First-principles data

RPBE//rev-vdW-DF2 predicts that the surface reaction HCOOH(ads) → HCO(ads) + OH(ads) on CO-covered Ir(211) (9.1 CO per nm²) (1.09 nm² of surface per periodic cell) (remark: the reactant is unbound in this method, so this means little) has a forward activation barrier from the adsorbed reactant of 1.53 eV.

optB88-vdW//rev-vdW-DF2 gives the reaction Ta(NH3)Cp2* → Ta(NH2)Cp2* + H* on N-terminated ε-TaN(10-11) (remark: the same calculation in rev-vdW-DF2 missed its lab check) a forward activation barrier from the adsorbed reactant of 0.82 eV.

rev-vdW-DF2 predicts that Al(acac)(CH3)2* dissociating to Al(acac)(CH3)* + CH3* at Pt(111) (acac: acetylacetonate) (remark: this method missed its lab check; a bond is so stretched that an adsorbate may be little more than its pieces) has a forward activation barrier from the adsorbed reactant of 0.27 eV.

optB88-vdW//rev-vdW-DF2 gives the reaction Rh(EtCp)(chd)* → Rh(cyclo[CH2CHCHCHCHCH])(EtCp)* + H* on Rh(211) precovered with 7.9 NH per nm² (1.78 nm² cell, chd: 1,3-cyclohexadiene) (remark: the same calculation in rev-vdW-DF2 missed its lab check on clean surfaces' barriers) a forward activation barrier from the adsorbed reactant of 1.55 eV and a transition-state energy relative to the gas-phase reactant of 0.36 eV.

optB88-vdW//rev-vdW-DF2 gives the reaction Ti(CH3)2Cp2* → Ti(cyclo[CCHCHCHCH])(CH3)2(Cp)* + H* on Si/Ti-terminated C54-TiSi2(131) (axes a < b < c) (remark: the same calculation in rev-vdW-DF2 missed its lab check) a forward activation barrier from the adsorbed reactant of 0.93 eV and a transition-state energy relative to the gas-phase reactant of -1.01 eV.

r2SCAN+rVV10//rev-vdW-DF2 predicts that MoO2I2* → MoO2I* + I* on Mo(110) precovered with 10.7 CO/nm² (1.12 nm² of surface per periodic cell) (remark: the same calculation in rev-vdW-DF2 missed its lab check on clean surfaces' barriers; the layer rearranges into a higher form than its reference, and a lower one may exist; the barrier may be too high, as the path starts above the reactants' lowest state; the saddle has no imaginary mode on a rigid slab) has a forward activation barrier from the adsorbed reactant of 1.45 eV.

optB88-vdW//rev-vdW-DF2 gives Br abstraction from adsorbed Al(CH3CH(CH2)CH3)2Br, yielding Al(CH3CH(CH2)CH3)2* + Br*, on the Al-terminated (110) surface of D023 ZrAl3 (remark: the same calculation in rev-vdW-DF2 missed its lab check; a lower path, on which other bonds change too, may exist) a forward activation barrier from the adsorbed reactant of 0.17 eV and a transition-state energy relative to the gas-phase reactant of -1.59 eV.

r2SCAN+rVV10//rev-vdW-DF2 predicts that the reaction AlH(CH3)2* → AlH(CH3)* + CH3* on the Al/Ni termination of NiAl(110) precovered by CH3 at 5.3 per nm² (0.94 nm² of surface per periodic cell) (remark: the same calculation in rev-vdW-DF2 missed its lab check on clean surfaces' barriers) has a forward activation barrier from the adsorbed reactant of 0.58 eV, an activation barrier for the back reaction starting from separately adsorbed products of 0.38 eV, a transition-state energy relative to the gas-phase reactant of -1.69 eV and a coverage-induced shift of the transition-state energy from its clean-surface value, both relative to the gas phase of 0.09 eV.

r2SCAN+rVV10//rev-vdW-DF2 predicts that the reaction CH3CH(CH3)NCCH3* → CH3C(CH3)NCCH3* + H* on Al-terminated Ni2Al3(10-11) (remark: the same calculation in rev-vdW-DF2 missed its lab check) has a forward activation barrier from the adsorbed reactant of 1.27 eV.

r2SCAN+rVV10//rev-vdW-DF2 gives the elementary step Si2H6* → SiH3SiH2* + H* on the Si termination of tetragonal MoSi2(112) at 8.1 nm⁻² Cl precoverage (1.24 nm² of surface per periodic cell) (remark: the same calculation in rev-vdW-DF2 missed its lab check on clean surfaces' barriers; the surface itself rearranges; the layer has a lower arrangement that the search missed; the saddle has no imaginary mode on a rigid slab; the layer rearranges into a higher form than its reference, and a lower one may exist; may include a further rebuilding of the surface) a forward activation barrier from the adsorbed reactant of 0.78 eV.

rev-vdW-DF2 predicts that the elementary step CH3O* + * → CH3* + O* on Mo5Si3(110) with Si termination (remark: this method missed its lab check) has a forward activation barrier from the adsorbed reactant of 1.32 eV.

rev-vdW-DF2 predicts that the reaction Ru(tmm)(CO)3* → Ru(tmm)(CO)2* + CO* on Al-terminated RuAl(100) precovered with 1.9 tmm per nm² (1.61 nm² cell, tmm: trimethylenemethane) (remark: this method missed its lab check on clean surfaces' barriers) has a forward activation barrier from the adsorbed reactant of 0.28 eV and a transition-state energy relative to the gas-phase reactant of -1.30 eV.